Mn3Ir7Si6 (space group R-3m) / r²SCAN / density ρ 11.65 g cm⁻³ / energy relative to competing phases 214 meV atom⁻¹ / E_coh per atom 5.97 eV atom⁻¹ / total DOS at the Fermi energy 0.53 per eV per atom
monoclinic V2Ni2Pt (space group C2/m) / r²SCAN / density ρ 10.94 g cm⁻³ / E_coh per atom 5.17 eV atom⁻¹ / total DOS at the Fermi energy 0.791 per eV per atom
hexagonal ZrMnSi (space group P-62m) / r²SCAN / density ρ 5.92 g cm⁻³ / energy relative to competing phases 10 meV atom⁻¹ / E_coh per atom 5.29 eV atom⁻¹ / total DOS at the Fermi energy 0.40 per eV per atom
triclinic AuRh2Te4 (space group P-1) / r2SCAN+rVV10 / density ρ 9.21 g cm⁻³ / energy relative to competing phases 57 meV atom⁻¹ / E_coh per atom 3.99 eV atom⁻¹ / total DOS at the Fermi energy 0.29 per eV per atom
monoclinic BaHf12S8 (space group P21/m) / r²SCAN / density ρ 9.40 g cm⁻³ / energy relative to competing phases 51 meV atom⁻¹ / E_coh per atom 6.20 eV atom⁻¹ / total DOS at the Fermi energy 0.15 per eV per atom
Ca7Ag24PdF48 (space group Cm) / r²SCAN / density ρ 5.10 g cm⁻³ / E_coh per atom 3.59 eV atom⁻¹ / total DOS at the Fermi energy 0.147 per eV per atom
cubic BaTi2Al20 (space group Fd-3m) / r²SCAN / density ρ 3.20 g cm⁻³ / energy relative to competing phases 39 meV atom⁻¹ / E_coh per atom 3.79 eV atom⁻¹ / total DOS at the Fermi energy 0.29 per eV per atom
monoclinic Sn(PO4)(OH)·H2O (space group P21/c) / r²SCAN / density ρ 3.49 g cm⁻³ / energy relative to competing phases 76 meV atom⁻¹ / E_coh per atom 4.44 eV atom⁻¹
monoclinic Al3RuO6 (space group C2) / r²SCAN / density ρ 5.13 g cm⁻³ / energy relative to competing phases 66 meV atom⁻¹ / E_coh per atom 6.10 eV atom⁻¹
tetragonal HgIn2SnP4 (space group P-42m) / r2SCAN+rVV10 / density ρ 5.53 g cm⁻³ / energy relative to competing phases 33 meV atom⁻¹ / E_coh per atom 3.12 eV atom⁻¹
monoclinic MgAl2SiN4 (space group Pc) / r²SCAN / density ρ 3.22 g cm⁻³ / energy relative to competing phases 27 meV atom⁻¹ / E_coh per atom 5.57 eV atom⁻¹
orthorhombic NiCo2AsTe2 (space group Cmcm) / r²SCAN / density ρ 7.31 g cm⁻³ / energy relative to competing phases 130 meV atom⁻¹ / E_coh per atom 3.65 eV atom⁻¹ / total DOS at the Fermi energy 0.31 per eV per atom